Calculations on Cu3CTe in Pmmm with PET-OMAD-S (machine-learned potential) yield a volume of 14.8 Å³/atom.
With AM05, we obtain for W3Nb2 in Fmmm ((001) in-plane biaxial strain of -3%) a density of states within about 0.2 eV of the Fermi level of 0.487 states/eV per atom, an energy relative to the unstrained cell of 42.27 meV/atom and a mean in-plane stress, positive in tension of -14.66 GPa.
Calculations on tetragonal ZrOS ((001) in-plane biaxial strain of +1.5%) with GGA-PBE (remark: doubtful) yield a static permittivity of 24.9.
With MACE-MPA-0 (machine-learned potential), we obtain for AuPd in Imma an energy relative to the R-3m order of -9.917 meV/atom.
Calculations on IrNb3Si4 in Pm with GGA-PBEsol yield a mean distance from the Nb site to its 7 nearest neighbours of 2.635 Å.
With MACE-MPA-0 (machine-learned potential), we obtain for Sn2Al2FeMn in P-4m2 ((001) in-plane biaxial strain of -1.2%) an energy relative to the unstrained cell of 1.914 meV/atom and a mean in-plane stress, positive in tension of -1.492 GPa.
With PW91, we obtain for ScNbMo2Fe2 in Imm2 (+1% uniaxial strain along [010], other dimensions held) a density of states within about 0.2 eV of the Fermi level of 1.074 states/eV per atom, an energy relative to the unstrained cell of 1.334 meV/atom and a uniaxial stress, positive in tension of 2.981 GPa.
Calculations on Ni2PtFe in Fm-3m with LDA (remark: doubtful: a missing or small moment may come from starting with too little spin, or none) yield a density of states within about 0.2 eV of the Fermi level of 2.140 states/eV per atom and a mean Fermi velocity of 1.917 10⁵ m/s.
With GGA-PBE, we obtain for CoTi3Si8 in Pm-3m (with the lattice vectors of CoNi3Si8) a density of states within about 0.4 eV of the Fermi level of 0.566 states/eV per atom.
Calculations on Zr3Hf3SiC2N3 in Cm (+1.6% biaxial (001) strain at constant perpendicular cell length) with GGA-PBEsol yield a mean distance to the nearest neighbour of 2.261 Å, a shortest distance from C to its first shell of neighbours of 2.310 Å and a longest distance from C to its first shell of neighbours of 2.404 Å.
With GGA-PBEsol, we obtain for Al3Cu3Co in Imm2 ((100) in-plane biaxial strain of +1.5%) a volume of 12.5 Å³/atom.
Calculations on NiCo3Si8 in Cmmm ((001) in-plane biaxial strain of -0.5%) with PET-MAD-S 1.6 (machine-learned potential) yield a volume of 12.5 Å³/atom.